First-principles data

We ran harmonic transition-state theory on r2SCAN+rVV10//rev-vdW-DF2 on MoBr₄* + H* → MoBr₃* + HBr* on Mo(110) predosed to 10.7 H per nm² (A = 1.12 nm²) (remark: the same calculation in rev-vdW-DF2 missed its lab check on clean surfaces' barriers; it may split as it lands; the barrier may be too high, as the path starts above the reactants' lowest state; no saddle, and the path may rise further; may be too fast, as any rise to the separated fragments isn't counted) and found that its 200 °C forward rate constant per site at unit coverages, log10(k/s⁻¹) is -23.1, its 300 °C forward rate constant per site at unit coverages, log10(k/s⁻¹) is -16.5 and its 400 °C forward rate constant per site at unit coverages, log10(k/s⁻¹) is -11.9.

We ran harmonic transition-state theory on optB88-vdW//rev-vdW-DF2 on the reaction Ni(CH3NC(CH3)NCH2)(Me-amd)* → Ni(Me-amd)* + CH3NC(CH3)NCH2* on Ni/Si-terminated NiSi(010) (axes b < a < c) (Me-amd: N,N'-dimethylacetamidinate) (remark: the same calculation in rev-vdW-DF2 missed its lab check on barriers; the surface itself rearranges; the path may rise further; only an estimate, as no saddle converged) and found that its log10 of the forward rate coefficient in s⁻¹ at 200 °C is 11.4, its log10 of the forward rate coefficient in s⁻¹ at 300 °C is 11.5, its log10 of the forward rate coefficient in s⁻¹ at 400 °C is 11.5 and its log10 of the backward rate constant in site⁻¹ s⁻¹ at 300 °C and unit coverages is 2.1.

When the surface reaction Hf(NH₂)Br₃* + H* ⟶ Hf(NH₂)Br₂* + HBr* on the Hf/N-terminated HfN(100) slab is calculated with harmonic transition-state theory on rev-vdW-DF2 (remark: this method missed its lab check on barriers; a lower path, on which other bonds change too, may exist; freeing the products takes more than this barrier; a reactant or product has no intact minimum), the 200 °C forward rate constant per site at unit coverages, log10(k/s⁻¹) is -20.3, the 300 °C forward rate constant per site at unit coverages, log10(k/s⁻¹) is -14.3 and the 400 °C forward rate constant per site at unit coverages, log10(k/s⁻¹) is -10.2.

We ran harmonic transition-state theory on rev-vdW-DF2 on the decomposition HCOOH* → HCO* + OH* at 1.2 (EtCp) nm⁻² precoverage on Ir(111) (A = 1.61 nm²) (remark: this method missed its lab check on clean surfaces' barriers) and found that its log10 of the forward rate coefficient in s⁻¹ at 200 °C is 8.9, its log10 of the forward rate coefficient in s⁻¹ at 300 °C is 9.3, its log10 of the forward rate coefficient in s⁻¹ at 400 °C is 9.7 and its log10 of the backward rate constant in site⁻¹ s⁻¹ at 300 °C and unit coverages is 9.3.